| formula | case | functional | remark | zinc-67 quadrupolar coupling C_Q [MHz] |
|---|---|---|---|---|
| amorphous InGaZnO4 of low density (5.53 g/cm³) | Zn atom (bonded to 4 O; 3.46 Å from the defect) at an O vacancy holding one H (charge +1; as H on metal; the missing O was bonded to 1 In, 2 Ga and 1 Zn; nearest metals Ga at 1.7 Å, In at 2.5 Å, Ga at 2.6 Å, Zn at 2.7 Å and Ga at 3.4 Å) | HSE06 on r2SCAN geometries | such values missed their lab check; a learned potential made the glass | 28.4 |